DFT results

compound	space group	system	functional	result
Bi<sub>4</sub>(P<sub>2</sub>Se<sub>6</sub>)<sub>3</sub>	P-1, no. 2	-	r2SCAN+rVV10	first-order pressure coefficient of the electronic gap -62.0 meV/GPa; theoretical dE_g/d ln V 1.51 eV; theoretical volume deformation potential of the minimum direct band gap 1.53 eV; bulk modulus 24.3 GPa
Ca<sub>2</sub>CoNb<sub>2</sub>O<sub>8</sub>	C2/c, no. 15	-	r2SCAN+U	electron effective mass 7.40 mₑ
C22H14Br2N2	Pnc2	-	r2SCAN+rVV10	Br quadrupolar coupling constant C<sub>Q</sub> (absolute value) 569 MHz; highest Br NQR frequency 285 MHz
Rh2Bi3	P63/mmc	-	r2SCAN meta-GGA	R(450 nm) 49 %; R(550 nm) 60 %; R(633 nm) 68 %; R(650 nm) 69 %
ScRhCuSn	F-43m, no. 216	-	r2SCAN meta-GGA	Sn 5s electron count per atom (filled states) 1.3; centroid of the occupied Sn 5s PDOS (E<sub>F</sub> = 0) -8.48 eV; Sn 5p electron count per atom (filled states) 3.2; centroid of the occupied Sn 5p PDOS (E<sub>F</sub> = 0) -3.63 eV
Na<sub>3</sub>Tl<sub>3</sub>PbCl<sub>8</sub>	R-3m, no. 166	-	r2SCAN+rVV10	lead electric field gradient (V<sub>zz</sub>) 3.03 ×10²¹ V/m²; (V<sub>xx</sub> − V<sub>yy</sub>)/V<sub>zz</sub> at the Pb site 0.00
Th<sub>3</sub>P<sub>2</sub>N<sub>2</sub>	R-3m, no. 166	-	r2SCAN shifted to the HSE06 gap	theoretical absorption threshold measured from the band-gap energy 0.38 eV; direct optical absorption onset E<sub>onset</sub> at 10 μm⁻¹ 1.89 eV; linear absorption coefficient (direct transitions, 589 nm) 21 per μm; photovoltaic efficiency limit of a 0.5 μm film from direct optical transitions 19.7 %
NiMn<sub>5</sub>Br<sub>12</sub>	C2/m, no. 12	-	r2SCAN+U+rVV10	Curie-Weiss temperature θ<sub>CW</sub> -15 K
Hf<sub>4</sub>AgAuN<sub>2</sub>	Amm2, no. 38	-	r2SCAN meta-GGA	N 2p electron count per atom (filled states) 4.1; centroid of the occupied N 2p PDOS (E<sub>F</sub> = 0) -5.68 eV
Sr<sub>2</sub>Pd<sub>2</sub>Cu	C2/c, no. 15	-	r2SCAN meta-GGA	R(450 nm) 45 %; R(550 nm) 44 %; R(633 nm) 49 %; R(650 nm) 50 %
TlBe2VF8	R-3	-	r2SCAN+U	atomic volume 13.5 Å3/atom
C<sub>4</sub>H<sub>12</sub>N<sub>2</sub>NiO<sub>6</sub>S<sub>2</sub>	P2<sub>1</sub>/c, no. 14	-	r2SCAN+rVV10	local magnetic moment on Ni 1.67 μ_B
FeOF	P2<sub>1</sub>, no. 4	-	r2SCAN+U	⟨q<sub>Bader</sub>⟩(Fe) 1.99 e; ⟨q<sub>Bader</sub>⟩(O) -1.20 e; ⟨q<sub>Bader</sub>⟩(F) -0.79 e
Hf4ZnGaN2	P-6m2	-	r2SCAN meta-GGA	ΔE<sub>f</sub> -1.13 eV atom⁻¹
HfMn<sub>2</sub>	P6<sub>3</sub>/mmc, no. 194	-	r2SCAN meta-GGA	density of states at the Fermi level 0.49 per eV per atom
Sn<sub>2</sub>SiS<sub>4</sub>	Cm, no. 8	119Sn nuclear gamma resonance (NGR) spectrum	r2SCAN+rVV10	isomer shift at Sn nuclei (CaSnO<sub>3</sub> or SnO<sub>2</sub> standard) 3.68 mm/s; quadrupolar splitting for Sn -0.58 mm/s; tin electric field gradient (V<sub>zz</sub>) 6.44 ×10²¹ V/m²; (V<sub>xx</sub> − V<sub>yy</sub>)/V<sub>zz</sub> at the Sn site 0.74